Calculated properties

Si replacing Pt (Si<sub>Pt</sub>) in Ti<sub>3</sub>Pt (Pm-3n) (site fraction 1/8) was studied in r2SCAN+D3(BJ), where its DOS near E<sub>F</sub> (about ±0.4 eV) equals 1.086 states/eV per atom. A neutral O vacancy (V<sub>O</sub>) (site 1 of 2) in Zr<sub>8</sub>C<sub>4</sub>O<sub>3</sub> (C2/m) (simulation box of 30 atoms) was studied in r2SCAN meta-GGA, where its DOS near E<sub>F</sub> (about ±0.4 eV) equals 0.326 states/eV per atom.